Computed values

Formula  Space group  Case  Method  Result
GaAlO3  R-3  no spin  r2SCAN+U  ΔEf -2.8 eV/atom
gallium molybdenum oxide (Ga2MoO5)  C2/m  -  r²SCAN  total magnetic moment per atom 0.0 μ_B/atom
ZrV2O6  P21/c  -  r2SCAN+U+rVV10  ΔEf -2.9 eV/atom
calcium zirconium sulfide (Ca2ZrS4)  Cmmm  (201) facet  r2SCAN+rVV10  surface formation energy 0.6 J/m²
barium copper oxide (Ba2Cu5O10)  P2/m  -  r²SCAN  largest atom-resolved magnetic moment 0.12 μ_B; Js 0.04 T; abs((N_↑ − N_↓)/(N_↑ + N_↓)) at EF 91 %; energy gain of the FM state over the most stable alternative spin configuration 17 meV per magnetic atom
Sr2Ru2O7  Ima2  -  r²SCAN  cell volume per atom 13 Å^3/atom
intermetallic Ta10Ir4Cu  P42/mnm  -  r²SCAN  ΔEf -0.5 eV/atom
barium scandium indium nitride (Ba3ScInN4)  C2/c  -  r²SCAN  ΔEf -0.9 eV/atom